Simulation summary

With HSE06 on r2SCAN+rVV10 geometries, we obtain for layered hexagonal (held flat) AlN with Zn on 8.33% of the cation sites and Zr on 8.33% of the cation sites (clamped to the wurtzite phase's (0001) plane at -2% biaxial strain, one quasi-random Al40Zn4Zr4N48 cell) (remark: this method missed its lab check) a computed band gap Eg (counting any defect levels) of 2.99 eV.

Calculations on Br trapped at a vacancy in Ni (Fm-3m) (ferromagnetic) with r2SCAN on rescaled RPBE geometries (remark: not checked against measurements; the small cell strains the interstitial, raising its energy; this functional tends to overestimate metals' moments) yield a common logarithm of the vacancy content per matrix atom that puts half of the Br in Br–vacancy complexes at 100 °C of -76.3, a common logarithm of the vacancy content per matrix atom that puts half of the Br in Br–vacancy complexes at 400 °C of -42.6 and a common logarithm of the vacancy content per matrix atom that puts half of the Br in Br–vacancy complexes at 800 °C of -26.9.

Calculations on an O atom (bonded to 2 Ga and 2 Zn; 3.55 Å from the defect) at interstitial H (charge -1; as a hydroxyl; nearest metals Ga at 2.3 Å, Zn at 2.3 Å, Zn at 2.6 Å, Zn at 2.7 Å and Zn at 2.8 Å) in a-InGaZnO (In:Ga:Zn = 1:3:6) with r²SCAN (remark: such values missed their lab check; a learned potential made the glass; metals trap two of the electrons, and in HSE06 such forms are almost never as stable as charge +1) yield a C_Q(¹⁷O) of -2.11 MHz and a ηQ of 0.49.

With LAK on r2SCAN geometries, we obtain for the P6₃mc phase of GaN with 1.39% of its nitrogen atoms replaced by tin (6.1×10²⁰ cm⁻³) (regularly spaced neutral dopants, constrained to the pristine r2SCAN cell, no SO coupling) (remark: not checked against measurements) a doping-induced valence band edge shift (aligned at the host cores) of -0.052 eV, an unfolded spectral weight of the valence band maximum of 82 %, a projection of the VBM state onto Sn of 0.5 %, a spin splitting at the top of the valence band (E_minority − E_majority) of 0.009 eV, a shift of the conduction band minimum on doping, referenced to the host atomic cores of 0.040 eV and a conduction-band-edge spectral weight after doping of 95 %.

Calculations on Ru at the Mg position in MgZnO2 (Pmc21) (chemically ordered alloy, elemental reservoirs (Δμi = 0 for all species)) with HSE (remark: a hybrid suits this metal reservoir poorly; not checked against measurements) yield a formation energy for EF in the middle of the band gap of 5.43 eV, a q minimizing the formation energy E_f(q) at EF = Eg/2 above the VBM of 1 e, a defect formation energy at the valence band maximum (q = +3) of 1.44 eV, a defect formation energy at the valence band maximum (q = +2) of 1.73 eV, a defect formation energy at the valence band maximum (q = +1) of 3.50 eV and a defect formation energy at the valence band maximum (q = 0) of 6.24 eV.

Calculations on N on O's site next to a vacancy of Al in θ-Al2O3 (C2/m) (charge -1, spin 1/2, on the Al site with 4 O at a mean 1.77 Å and the O site with 3 Al at a mean 1.79 Å, about C1 symmetry, nucleus: O with 3 Al at 1.76 to 1.89 Å, 3.12 Å from the atom with the most spin) with HSE (remark: this charge is never the stable one) yield a ¹⁷O HFC principal value Aii (lowest in magnitude) of -1.64 MHz, a ¹⁷O principal hyperfine coupling constant (middle by magnitude) of -1.68 MHz, a principal component of A(¹⁷O) with the largest absolute value of -9.19 MHz and a core spin-polarisation contribution to A_iso(¹⁷O) of 1.84 MHz.

Calculations on a surface Si atom (bonded to 4 O, and to N of the adsorbate; 1.4 Å below the adsorbate-free surface's top heavy atom) beside intact adsorbed SiH(NMe2)3 on dried amorphous SiO2, with strained, exposed Si and 1.4 free OH per nm² (coverage 0.69 per nm²) with r2SCAN+rVV10 (remark: one small patch, and a learned potential made the glass; the surface is metastable, as it has a lower form; at best metastable, as a reacted form is lower) yield a min. Si-O bond distance of 1.70 angstrom, a Si-O bond length (max) of 1.75 angstrom and a Si–N bond length to the adsorbate of 1.95 angstrom.

With RPBE//r2SCAN+rVV10, we obtain for the ligand transfer Cl* + Hacac → acac* + HCl, which hands acac to a top Zn atom (originally bonded to 4 Cl) on δ-ZnCl2(100) (1.82 nm² cell) (remark: r2SCAN+rVV10 missed its lab check on barriers; a lower path may exist; the product has a lower form) a maximum energy climb along the path through desorption, from any state to a later one of 2.01 eV.

Calculations on an O atom (neighbours Zn at 1.95 Å (which has 4 O), Zn at 1.97 Å (4 O), Zn at 1.97 Å (4 O), Zn at 2.00 Å (4 O)) in amorphous Ga-Zn mixed oxide with a molar Ga-to-Zn ratio of 1:5 (quenched structure 2, no defects, broadening of 1 eV, energy axis shifted so the ZnO peak matches experiment) with LAK with a full core hole on r2SCAN geometries (remark: such values missed their lab check; a learned potential made the glass) yield an onset energy of the oxygen K-edge NEXAFS spectrum at the 0.25 Mb level of 532.33 eV, an E_centroid (O K-edge XAS, 528–548 eV) of 538.35 eV and a position of the only O K-edge absorption peak of 535.1 eV.

Calculations on the protolytic cleavage of a ligand from MoI4 by (CH3)2NNH2 yielding Mo(CH3N(CH3)NH)I3 and HI in the gas phase with transition-state theory with Eckart tunneling on ωB97M-V//ωB97X-D3(BJ) (remark: this method missed its lab check on rates; overstated, as the saddle lies below the reactants) yield a log10 of the high-pressure-limit rate constant (cm³ molecule⁻¹ s⁻¹) at 100 °C of -15.5, a log10 of the high-pressure-limit rate constant (cm³ molecule⁻¹ s⁻¹) at 200 °C of -15.5, a log10 of the high-pressure-limit rate constant (cm³ molecule⁻¹ s⁻¹) at 300 °C of -15.5 and a log10 of the high-pressure-limit rate constant (cm³ molecule⁻¹ s⁻¹) at 400 °C of -15.4.

With r2SCAN+rVV10, we obtain for perovskite BaTiO3 with 2 Er for Ti and 1 O vacancy in 8 formula units (lowest arrangement found, stress-free, space group P1, pseudocubic axes a ≤ b ≤ c) (remark: not checked against measurements) a unit cell parameter a of 4.087 angstrom, a cell length b of 4.089 angstrom, a unit-cell edge length c of 4.113 angstrom, a unit-cell volume per formula unit (V/Z) of 68.73 Å3, an avg. ∠M–X–M (X = anion linking MX₆ octahedra) of 170.5 degrees and a largest cell-angle deviation Δθ_max from 90° of 0.2 degrees.

Calculations on an O atom (bonded to 3 Zr at 1.96 to 2.18 Å; 3.3 Å from the defect's centre; 1.6 Å into the amorphous ZrO2 from the interface) at an O vacancy (charge +2; 2.8 Å into the amorphous ZrO2 from the interface) in a stack of amorphous ZrO2/amorphous SiO2 heterostructure with HSE06 ΔSCF (remark: atoms' shifts narrowly missed their lab check; one small model of the interface; includes a wider rearrangement of the stack; atoms move off their sites) yield an O 1s binding energy shift relative to the average inside the defect-free amorphous ZrO2 of 0.58 eV.

Calculations on the reaction ScCp2Cl* → ScCpCl* + (Cp)* on Al/Sc-terminated Al3Sc(111) precovered with 15.3 Al per nm² (2.03 nm² cell) with rev-vdW-DF2 (remark: this method missed its lab check on clean surfaces' barriers; the surface itself rearranges; the layer rearranges into a higher form than its reference, and a lower one may exist; only an estimate, as no saddle converged; it binds differently on the clean surface; DFT didn't follow the whole path; the clean surface's value is doubtful) yield a change in apparent activation energy relative to the clean surface, both measured from the gas phase of 0.61 eV.

Calculations on a Cl atom (in Cl4Ta; bonded to Ta, and to Hf of the surface; Cl-Ta 2.44 Å, Cl-surface Hf 2.81 Å) of the adsorbed product of the step O-H* + TaCl5 → O-TaCl4* + HCl on hydroxylated monoclinic HfO2 (-111) facet with 2.3 terminal OH and 2.3 μ-OH groups per nm² (adsorbed at a surface density of 0.76 × 10¹⁴ per cm²) with PBEsol ΔSCF on r2SCAN+rVV10 geometries (remark: not checked against measurements; the product may have lower forms) yield an EB(Cl 2p3/2) minus mean EB of the 5 Cl bonded to Ta in gaseous TaCl5 of -2.24 eV.

Calculations on the etch step Br(g) → Br (on its neighbour Ge), with none of the surface's bonds parted (the first reaction of Br• near the Ge-Ge back bond of (*Ge)GeBr3; once the site has reacted with 2 HBr) on H-terminated Ge(100)-(2×1), one H per dimer atom (simulation cell with a 1.28 nm² cross-section parallel to the surface) with RPBE//r2SCAN+rVV10 (remark: r2SCAN+rVV10 missed its lab check on barriers; a barrierless path may exist; a lower path may exist; another bond may react more easily; its electronic state is in doubt; semilocal DFT tends to lower or remove radicals' barriers; the etchant has already bound at the start; the saddle may be that of another motion; without the halogen atom's spin-orbit coupling) yield an ETS − E_separated reactants of -0.21 eV.

Calculations on an O atom (bonded to 3 Ga; 2.94 Å from the defect) at interstitial H (charge +1; as a hydroxyl; nearest metals Ga at 2.4 Å, Ga at 2.4 Å, Zn at 2.4 Å, Ga at 2.8 Å and Zn at 3.1 Å) in a-InGaZnO (In:Ga:Zn = 1:4:1) with r²SCAN (remark: not checked against measurements; a learned potential made the glass; without the cell's charged background, about 0.2 eV higher per unit of positive charge; with the core hole its sign may differ) yield an initial-state O 1s core-level shift (CLS) from the mean O binding energy in the defect-free film of 0.05 eV and an initial-state O 1s core-level binding energy shift relative to the same atom in the defect-free structure of 0.08 eV.

With LDA, we obtain for (Na, Ta) co-substituted perovskite BaTiO3 (4 Na on Ba sites and 4 Ta on Ti sites per 8 formula units) (Cc (No. 9), one stress-free SQS cell, pseudocubic setting with a ≤ b ≤ c) (remark: not checked against measurements) a unit cell parameter a of 3.927 angstrom, a cell length b of 3.947 angstrom, a unit-cell edge length c of 3.947 angstrom, a unit-cell volume per formula unit (V/Z) of 61.17 Å3, an avg. ∠M–X–M (X = anion linking MX₆ octahedra) of 174.7 degrees and a largest cell-angle deviation Δθ_max from 90° of 0.2 degrees.

Calculations on a complex of Na at the Zn position and Na at the Zn position in wurtzite ZnO (charge -1, spin 1/2, about Cs symmetry, nucleus: Zn with 4 O at 1.92 to 1.99 Å, 3.08 Å from the atom with the most spin) with HSE (remark: the isotropic part lacks core polarization) yield a smallest-magnitude principal value of the ⁶⁷Zn hyperfine tensor of -2.62 MHz, a ⁶⁷Zn principal hyperfine coupling constant (intermediate in magnitude) of -2.81 MHz and a principal component of A(⁶⁷Zn) with the largest absolute value of -3.10 MHz.

Calculations on the third activated complex of the reaction in which an aqueous HF2⁻ ion breaks the silicon–germanium bond of the SiGe model compound Si(OH)3-Ge(SiH3)3 (3 further explicit waters, etchant at 1 mol/L, associative path; at this point: H transfer) with B3LYP-D4/C-PCM yield a r(Si–Ge_leaving) of 4.079 angstrom and an absolute value of the imaginary frequency of 1273 1/cm.

Calculations on one HF molecule in silicon-rich a-SiN:H ([H] = 13 at.%, cell composition Si52N56H16) (lowest-energy solute site in one amorphous cell, centred 2.36 Å from the nearest atom of the solute-free host, minimum solute–host separation r(H–N) = 1.64 Å) with rev-vdW-DF2 on r2SCAN+rVV10 geometries (remark: not checked against measurements; the glass is a bond-switching model; for the intact gas, which may also react with the glass) yield an E_sol (vs. free gas, < 0 if bound) of -0.48 eV.

With r2SCAN molecular dynamics, we obtain for the recoil ejection of AlF from the surface of aluminum (111) (clean starting surface, added fluorine coverage 21.8 nm⁻²) (outward kick normal to the surface on all of AlF including shared ligands, 3 Al-Al, 5 Al-F, 1 F-Al bonds to the surface, Al 1.01 Å below the highest atom, A = 0.83 nm², T = 0 K) (remark: not checked against measurements) an outward translational energy of desorbed AlF3 (estimated, 12.74 eV recoil) of 1.16 eV, an outward translational energy of desorbed AlF3 (estimated, 13.64 eV recoil) of 2.65 eV and an outward translational energy of desorbed AlF3 (estimated, 15.63 eV recoil) of 4.31 eV.

Calculations on a complex of N at the P position and a Ga monovacancy in 3C-GaP (charge -2, spin 1/2, about C1 symmetry, nucleus: P with 4 Ga at 2.36 to 2.41 Å, 3.96 Å from the atom with the most spin) with DD-PBE0 on HSE06 geometries yield a Voronoi spin population of the atom of 0.040 electrons.

Calculations on He trapped at a vacancy of Si in Ti5Si3 (P63/mcm) with PBEsol on rescaled r2SCAN geometries (remark: not checked against measurements) yield a common logarithm of the vacancy content per matrix atom that puts half of the He in He–vacancy complexes at 100 °C of -13.1, a common logarithm of the vacancy content per matrix atom that puts half of the He in He–vacancy complexes at 400 °C of -7.7 and a common logarithm of the vacancy content per matrix atom that puts half of the He in He–vacancy complexes at 800 °C of -5.2.

With rev-vdW-DF2, we obtain for the band of the umbrella of CH3 bonded to three Mo (mixed with the antisymmetric deformation of CH3 bonded to three Mo; one mode per cell) at the reacting site before the step Me* → CH2* + H* (earlier: Me is adsorbed alone) on bare Mo(110) (1.1 nm² cell) (remark: such values missed their lab check in r2SCAN+rVV10) a band position (harmonic approximation) of 1219 1/cm.